Computed values

| formula | system | theory | remark | estimated outward kinetic energy of the ejected F₃Si after a recoil of 9.189 eV [eV] |
|---|---|---|---|---|
| Si0.5Ge0.5(100)-(2×1), with one H on each dimer atom, then modified (H replaced by F: 4.9 per nm²) | recoil ejection of F from the surface, kick along the outward normal to the F atom, which has 1 F-Si bond to the surface and is outermost, 1.22 nm² cell at 0 K | r2SCAN molecular dynamics | not checked against measurements; it's so stretched that it may come apart | 0.80 |